DFT results

Formula, Case, Functional, Remark, Result
polar orthorhombic (Pca21) HfO2 with Gd on 6.25% of the cation sites and Ta on 6.25% of the cation sites, "stress-free, one quasi-random Hf28Gd2Ta2O64 cell, single domain, axis 1 the long one and 3 along the polarization as counted from fluorite", r²SCAN, not checked against measurements, "piezoelectric modulus d33 -1.8 pm/V; piezoelectric modulus d31 -4.2 pm/V; piezoelectric modulus d32 -1.7 pm/V; piezoelectric modulus d15 -3.3 pm/V; piezoelectric modulus d24 7.2 pm/V; effective piezoelectric coefficient d33,f of a clamped film along c -3.49 pm/V"
amorphous In-Ga-Zn oxide (In:Ga:Zn = 3:1:2), "In atom (with a share of the trapped electrons; neighbours O at 2.16, 2.16, 2.21, 2.29 and 2.29 Å; nearest metal In at 2.96 Å; 1.89 Å from the defect) at an O vacancy (charge 0; the missing O was bonded to 2 In and 1 Ga; nearest metals In at 1.7 Å, In at 1.9 Å, Ga at 2.3 Å, In at 3.3 Å and In at 3.7 Å)", r2SCAN ΔSCF, not checked against measurements; a learned potential made the glass; it may ionize in a larger cell, In 3d BE shift vs. mean In BE of the defect-free film -0.76 eV
decomposition of adsorbed Si3H8 to adsorbed SiH3SiH2SiH2 and adsorbed H on silicon-terminated tetragonal MoSi2(112) with 16.9 extra silicon atoms preadsorbed per square nanometer, cell cross-section 1.24 nm^2, harmonic transition-state theory on RPBE//rev-vdW-DF2, the surface itself rearranges; the layer rearranges into a lower form than its reference; the layer has a lower arrangement that the search missed; counts from the reactant's rearranged layer, log10 of the reverse reaction rate per site in s⁻¹ at unit coverages and 300 °C -4.0
the aqueous cleavage of the Ga-O bond of Ga(OH)F(H2O)-OGa(OH)2(H2O) (a cluster model of Ga2O3) by H3PO4, "3 further explicit waters, etchant at 1 mol/L, a path on which the metal first binds the new group", ωB97M-V/C-PCM//B3LYP-D4, "this method missed its lab check; includes the metal's uptake of water; the metal may hold too few waters; forms with a further bridge, which can be much lower, were left out", "Gibbs free energy of the reactant complex relative to the separated reactants at 25 °C 9.6 kJ mol⁻¹; activation free energy ΔG‡ from the isolated reactants to TS1 at 25 °C (H transfer with formation of the Ga-O bond) 19.1 kJ mol⁻¹; ΔG of the intermediate vs. separated reactants (bond intact, new ligand other than H2O on the metal, 25 °C) -60.1 kJ mol⁻¹; free energy of the second transition state (Ga–O bond breaking) relative to the isolated reactants at 25 °C -4.2 kJ mol⁻¹; Gibbs free energy change from the separated reactants to the product complex at 25 °C -5.5 kJ mol⁻¹"
step in which adsorbed CH3C(CH)C(CH2)CH3 and adsorbed O react to give adsorbed CH3C(C)C(CH2)CH3 and adsorbed OH on Ru(0001), -, rev-vdW-DF2, not checked against measurements, reaction energy for separately adsorbed reactants and products 0.40 eV
"H-containing amorphous SiBCN (8 at.% H, simulated as Si28B24N54C8H10)", "one H2 molecule, deepest energy well in a single cell, centered 3.01 Å from the closest atom of the undisturbed matrix, with a closest contact of 2.64 Å between H and N", r2SCAN+rVV10, "not checked against measurements; the glass is a bond-switching model; for the intact gas, which may also react with the glass", E(host + dissolved gas) − E(host) − E(free gas) -0.19 eV; ZPE correction to the solution energy 0.07 eV
H at the coincidence interface of Ir(111) with N-terminated TiN(111), "one solute atom per 1.02 nm², matched at 16:13 surface cells, rotated by 13.9°, TiN strained by 0.8% and 0.8%", RPBE, "the same calculation in r2SCAN missed its lab check; an idealized interface, with no sites tried inside the TiN", "ΔW_sep per solute atom (Rice-Wang), solute on the Ir fracture surface, negative for embrittlement -0.67 eV"
gas-phase unimolecular decomposition of the HfCl2(NH3) cation to HfCl(NH3) + Cl⁺, -, ωB97M-V//ωB97X-D3(BJ), not checked against measurements, dissociation energy at 0 K 12.10 eV
(101) face of alpha-cristobalite SiO2 with 2.4 O-bound trimethylsilyl groups and 2.4 OH groups per square nanometre, "surface O atom (bonded to H and Si, and to B of the adsorbate; 3.2 Å below the adsorbate-free surface's top heavy atom) beside intact adsorbed BF3, adsorbed at an areal density of 0.61/nm²", r2SCAN+rVV10, one of several forms of this termination, d_O-H 0.97 Å; d_O-Si 1.69 Å; O–B bond length to the adsorbate 1.70 Å
gaseous B(NH2)3, -, PBE0-D3(BJ), -, "d(B-N), centre to ligand 1.426 Å; intrinsic atomic orbital partial charge on the central boron 0.46 e; Bader charge of the central B atom 2.28 e"
bare Co(0001), "surface Co atom (bonded to 9 Co, and to N of the adsorbate; 0.2 Å above the adsorbate-free surface's top heavy atom) beside reacted N2O (split into N2 (on Co) and O (on Co)), coverage 1.19 per nm²", r2SCAN ΔSCF on r2SCAN+rVV10 geometries, other products may be lower; about the mean of a spin-split line, "Co 2p3/2 binding energy shift relative to the substrate peak -0.06 eV; Co 2p3/2 CLS in the initial-state approximation, relative to the substrate peak -0.26 eV; final-state term of ΔEB(Co 2p3/2) relative to the substrate peak 0.20 eV"
"a-InGaZnO4 (low density, 5.24 g/cc)", "In atom (neighbours O at 2.04, 2.09, 2.10, 2.11 and 2.26 Å; nearest metal Zn at 2.85 Å; 6.44 Å from the defect) at an O vacancy holding one H (charge 0; as H on metal; the missing O was bonded to 2 Ga and 2 Zn; nearest metals Ga at 1.7 Å, Zn at 2.5 Å, Ga at 2.9 Å, In at 3.3 Å and Zn at 3.5 Å)", LAK on r2SCAN geometries, a learned potential made the glass; this form is never the stable one in HSE06, s-orbital spin population in the atom's PAW sphere 0.002 electrons; l = 1 projected spin population in the atom's PAW augmentation sphere 0.002 electrons; d-orbital spin population in the atom's PAW sphere 0.001 electrons